DFT results

At the r²SCAN with HSE06 band edges level, Li on Ca's site in CaZn(CO3)2 (R-3) (remark: further charges may be stable) shows a transition level above valence band (0/-1) of 1.47 eV and a transition level below conduction band (0/-1) of 4.71 eV.
At the HSE06 level, the (10-14) surface of KSmS2 (R-3m) (outermost layer S, subsurface KSm, from the bulk band edges) (remark: 4f levels left out) shows an electron affinity of 2.31 eV.